We ran transition-state theory on r²SCAN+rVV10 on the reaction [CH3S]* + HfCl4 → Cl* + [CH3S]HfCl3 at a full inhibitor layer of methanethiol (bound by MeSH → CH3S* + ½ H2; 8.1 per nm²) on clean W(110) surface (1.48 nm² cell, gas at 10 Pa) (remark: not checked against measurements; from a constrained structure, not a true saddle; with estimated vibrations) and found that its log10 of the prefactor of the reaction from the adsorbed state in s⁻¹ (250 °C) is 11.3 and its log10 of the rate constant of the reaction from the adsorbed state in s⁻¹ (250 °C) is -6.8.

When an O atom (neighbours Ga at 1.84 Å (which has 4 O), Zn at 1.89 Å (3 O), In at 2.09 Å (4 O); 2.82 Å from the defect) at an O vacancy (charge +2; the missing O was bonded to 1 In, 1 Ga and 1 Zn; nearest metals In at 2.3 Å, Zn at 2.4 Å, Ga at 2.7 Å, Zn at 2.9 Å and Zn at 3.5 Å) in low-density amorphous InGaZnO4 (4.75 g/cm³) is calculated with HSE06 on r²SCAN geometries (remark: such values missed their lab check; a learned potential made the glass; includes a lasting rearrangement of the glass), the quadrupole coupling C_Q of ¹⁷O is 5.70 MHz and the field-gradient asymmetry η is 0.18.

We ran B2GP-PLYP-D3(BJ)//ωB97X-D3(BJ) on the dipolar dissociation (DD) channel e⁻ + SiF2(NCO) → F⁻ + [SiF(NCO)]⁺ + e⁻ (gas phase) (remark: not checked against measurements) and found that its thermochemical threshold energy at 0 K is 11.01 eV.

We ran DFT (r2SCAN) on Ru in an interstitial position in zincite (zinc(II) oxide) (remark: the spin is unsure; a lower state may be missing) and found that its unpaired electrons (charge +4) is 2, its unpaired electrons (charge +3) is 1, its unpaired electrons (charge +2) is 0.0, its unpaired electrons (charge +1) is 3 and its unpaired electrons (charge 0) is 2.